## interstitial H in amorphous In-Ga-Mg oxide (In:Ga:Mg = 1:1:1), charge -1, with H bonded to Ga at 1.63 Å, Mg at 2.09 Å, Mg at 2.12 Å, Mg at 2.20 Å, and 2.37 Å from the nearest O
r2SCAN meta-GGA results
remark: a learned potential made the glass; this method's wavenumbers just missed their lab check
highest harmonic wavenumber of H: 1636 cm-1
Bader charge of H: -0.59 e

## a-InZnO (In:Zn = 2:1), In atom (bonded to 5 O; 3.75 Å from the defect) at an O vacancy holding two H (charge +2; as one H on metal and a hydroxyl; the missing O was bonded to 3 In and 1 Zn; nearest metals In at 2.1 Å, In at 2.1 Å, In at 2.6 Å, Zn at 2.9 Å and In at 3.2 Å)
r2SCAN meta-GGA results
remark: such values missed their lab check, which had only other elements; a learned potential made the glass
quadrupole coupling C_Q of ¹¹⁵In: -105 MHz
field-gradient asymmetry η: 0.45